Calculated properties

compound  space group  system  method  remark  result
Zr4AsSe2S3  C2/m, monoclinic  -  SevenNet-0 (machine-learned potential)  -  formation enthalpy -1.40 eV atom⁻¹
Ga3AlPAs3  Pmm2, orthorhombic  neutral P-on-Al antisite, 32-atom supercell, referenced to the pure elements  SevenNet-l3i5 (machine-learned potential)  -  formation energy E_f 2.22 eV
RbKSb2S4  C2  (100) surface, 15.2 Å film  TASK  -  calculated bandgap energy 2.66 eV
Sr2Ga3Al5  C222  -  r²SCAN  -  length of lattice vector a 6.236 Å; lattice constant b 18.82 Å; length of lattice vector c 11.01 Å
Cs2SrSn2S4  C2/m  In substituting for Sn, 1 in 6  PET-OMAD-S (machine-learned potential)  -  substitutional energy 0.10 eV
LaPdAs  P63/mmc  Sb substituting for As, 1 in 8  HSE  doubtful: the average over energy may be far from the value at the Fermi level itself, and can even change the other way  electronic density of states near the Fermi level (within about 0.4 eV) 0.339 states/eV per atom
ordered Cs0.625Na0.375Te  Cm, monoclinic  -  PET-OMat-S+D3(BJ) (machine-learned potential)  -  formation enthalpy -0.78 eV atom⁻¹
MnNi5  Cmmm  (010) surface, 20.9 Å film  r²SCAN  -  net magnetic moment μ 1.19 μB/atom
CaZrP (001) surface  P4/nmm, tetragonal  7.7 Å thick film  HSE  -  calculated bandgap energy 0.00 eV
TaTe2  P-6m2  -  HSE06+D3(BJ)  -  electronic density of states near the Fermi level (within about 0.4 eV) 0.611 states/eV per atom
InAlS2  I4/mcm  (100) surface, 11.7 Å film  HSE  doubtful: it includes the strain energy of another functional's geometry  surface energy σ 0.10 J m⁻²
Sc3Mn2PdGe3  Amm2  -  MACE-MPA-0 (machine-learned potential)  not the ground state  polycrystalline shear modulus in the Voigt-Reuss-Hill approximation 51.86 GPa; isotropic Young's modulus in the Voigt–Reuss–Hill (VRH) scheme 128.7 GPa; ν_VRH 0.241; polycrystalline longitudinal sound velocity 4.927 km s⁻¹; polycrystalline transverse sound velocity 2.879 km s⁻¹; Debye temperature derived from elastic moduli 371.3 K
Zr2Sn (001) surface  Pnma, orthorhombic  13.7 Å thick film  GGA-PBEsol  -  surface energy σ 1.87 J m⁻²
Si3Ge2Sn  Cm  -  GGA-PBEsol  -  polycrystalline shear modulus in the Voigt-Reuss-Hill approximation 48.54 GPa; isotropic Young's modulus in the Voigt–Reuss–Hill (VRH) scheme 119.5 GPa; ν_VRH 0.231; empirical Vickers hardness estimate 7.329 GPa; polycrystalline longitudinal sound velocity 5.748 km s⁻¹; polycrystalline transverse sound velocity 3.401 km s⁻¹
Ba8Bi5Te  I-4, tetragonal  neutral C interstitial, 28 atoms per supercell  HSE  doubtful: the average over energy may be far from the value at the Fermi level itself, and can even change the other way  electronic density of states near the Fermi level (within about 0.4 eV) 0.241 states/eV per atom
HfTaGe  I4/mmm, tetragonal  Pb incorporated on the Ge sublattice, 1 in every 10 substituted  v2-sregTM  -  electronic density of states near the Fermi level (within about 0.4 eV) 0.463 states/eV per atom
Ca2Pd6Ga (001) surface  C2/m, monoclinic  17.6 Å thick film  DFT-LDA  -  electronic density of states near the Fermi level (within about 0.2 eV) 0.409 states/eV per atom
Mo2GaB  P6_3/mmc, hexagonal  -  PET-MAD-S 1.6 (machine-learned potential)  -  C44 157.2 GPa; ν_VRH 0.300; polycrystalline longitudinal sound velocity 5.860 km s⁻¹; polycrystalline transverse sound velocity 3.130 km s⁻¹; Debye temperature derived from elastic moduli 436.6 K
Bi2SnO5  Cmc2_1, orthorhombic  -  AM05  -  conduction-band effective mass 0.81 m₀
Fe4Ge  -  (110) film, about 9 Å thick, with Os for the outermost Fe  GGA-PBEsol  -  electron work function 5.07 eV
HfTaPtS6  Cm, monoclinic  -  r²SCAN+D3(BJ)  -  electronic density of states near the Fermi level (within about 0.4 eV) 0.398 states/eV per atom
Cs2MgMnF6  P4/mmm, tetragonal  -  r²SCAN  -  calculated bandgap energy 3.73 eV
WPt3  P63/mmc  (0001) surface, 9.2 Å film  r²SCAN+D3(BJ)+SOC  -  surface energy σ 2.40 J m⁻²
ZrMnP (010) surface  Pnma, orthorhombic  7.2 Å thick film  PET-OMat-S (machine-learned potential)  -  surface energy σ 2.12 J m⁻²
Ti3Sn  Pm-3m, cubic  Zr incorporated on the Sn sublattice, 1 in every 8 substituted  r²SCAN  -  substitutional energy 1.57 eV
Ag2AlTe3 (010) surface  Cc, monoclinic  19.9 Å thick film  GGA-PBEsol  -  surface energy σ 0.38 J m⁻²
Sr8ZnBi5  I-4, tetragonal  -  HSE03  -  electronic density of states near the Fermi level (within about 0.4 eV) 0.366 states/eV per atom
Ba3Sr3Ca8  P-1, triclinic  -  HSE  -  electronic density of states near the Fermi level (within about 0.4 eV) 1.029 states/eV per atom
TaSiP  -  (100) film, ~8 Å thick, indexed on the ordered crystal's axes  HSE  -  electronic density of states near the Fermi level (within about 0.2 eV) 0.293 states/eV per atom
PbSnSTe (010) surface  P2_1/m, monoclinic  10.8 Å thick film  r²SCAN  -  E_vac − E_VBM 4.54 eV
AgIn2Po3At  P1, triclinic  -  HISS+SOC  doubtful  calculated HOMO-LUMO gap 0.181 eV
CsRbAuP  P2_1/m, monoclinic  Ba incorporated on the Rb sublattice, 1 in every 8 substituted  HSE  -  calculated max. energy gap near EF 1.216 eV; calculated HOMO-LUMO gap 0.000 eV